DFT results

ReO3-type tungsten(VI) oxide, -2% uniaxial strain along [110] by r2SCAN => wavenumber of the lowest-lying optical phonon at the Brillouin zone centre (negative if imaginary) -284.6 1/cm
spinel CdAl2S4 (Fd-3m) by SevenNet-0+D3(BJ) (machine-learned potential) => wavenumber of the lowest-lying optical phonon at the Brillouin zone centre (negative if imaginary) 94.33 1/cm